Simulation summary

r2SCAN+rVV10 gives CsTaAsPO8 in Cm (remark: doubtful) a hole eff. mass (directional harmonic avg.) of 4.398 m_0. r²SCAN predicts that Ba2CN2Br2 in C2/m (remark: doubtful) has a hole eff. mass (directional harmonic avg.) of 2.538 m_0. GGA-PBEsol predicts that LuScNb2O8 (lutetium scandium niobium oxide) in P2 has a hole eff. mass (directional harmonic avg.) of 2.309 m_0. r²SCAN gives BeHg2Te3 (beryllium mercury telluride) in Cmc2_1 a hole eff. mass (directional harmonic avg.) of 0.173 m_0. GGA-PBEsol predicts that BaCaCdAsBi in Cmc2_1 (remark: doubtful: the gap is so narrow that the bands may be inverted) has a hole eff. mass (directional harmonic avg.) of 0.097 m_0. LDA predicts that InAlPSb in Cc has a hole eff. mass (directional harmonic avg.) of 0.135 m_0. PBEsol+D3 gives Zn4Sb3PI4 in Cm a hole eff. mass (directional harmonic avg.) of 0.234 m_0 and a mixing energy relative to ZnSbI and ZnPI in the Cmcm structure of 4.510 meV atom⁻¹. SOGGA predicts that Zn4STe3 in I-42m has a hole eff. mass (directional harmonic avg.) of 0.209 m_0. PBEsol+D3 gives Sr3AsSb in Pmmn a hole eff. mass (directional harmonic avg.) of 0.754 m_0, a modulus of rigidity (Hill average) of 21.10 GPa, a Hill Young's modulus EH of 53.34 GPa, a polycrystalline Poisson's ratio ν (Hill average) of 0.264, a polycrystalline P-wave velocity of 3.809 km s⁻¹ and a transverse sound velocity vt of the polycrystalline aggregate of 2.157 km s⁻¹. r2SCAN+D3(BJ) predicts that Al3GaTeSe3 in Cm has a hole eff. mass (directional harmonic avg.) of 0.368 m_0. r²SCAN predicts that YScTa2Ir4Sb2P2 in Pm has a hole eff. mass (directional harmonic avg.) of 0.662 m_0 and a mixing energy relative to YScTa2Ir4Sb4 and YScTa2Ir4P4 in the Pm structure of 39.01 meV atom⁻¹. GGA-PBEsol predicts that Cs2SnBr4I2 in I4/mmm (remark: doubtful) has a hole eff. mass (directional harmonic avg.) of 0.882 m_0.